Computed values

low-density amorphous structure of InGaZnO4 at 4.75 grams per cubic centimetre, Zn atom (bonded to 4 O; 3.82 Å from the defect) at interstitial H (charge -1; as H on metal; nearest metals In at 1.8 Å, Ga at 3.0 Å, Ga at 3.0 Å, In at 3.0 Å and Zn at 3.1 Å)
functional: r2SCAN meta-GGA
remark: not checked against measurements; a learned potential made the glass; usually not the lowest form at this charge; without the cell's charged background, about 0.2 eV higher per unit of positive charge; with the core hole its sign may differ
Zn 1s binding energy shift in the initial-state approximation, relative to the Zn mean in the pristine film: 0.30 eV
Zn 1s BE shift (initial state only, same atom, defective minus pristine): 0.01 eV